Formula	Space group	Method	Result
K2Ti2O5	C2/m	r²SCAN	E_form -2.9 eV/atom
N5Sc4Ti	I4/mmm	r2SCAN+rVV10	volumetric mass density 4.54 g/cm^3; decomposition energy ΔEd (compound minus competing phases) 15 meV atom⁻¹; atomization energy per atom 6.78 eV/atom; density of states at the Fermi energy 0.15 per eV per atom